Computed values

We ran GGA-PBE on rock-salt YSb (Fm-3m) and found that its density is 5.86 g/cm³, its cohesive energy is 4.62 eV/atom and its states at Fermi level is 0.14 per eV per atom. Experiment gives YSb (Fm-3m) a density of 5.97 g/cm³ (298 K) and a cohesive energy of 911 kJ/mol (heats of formation).

When Cs3Hg2F7 (I4/mmm) is calculated with r²SCAN, the computed band gap is 1.88 eV.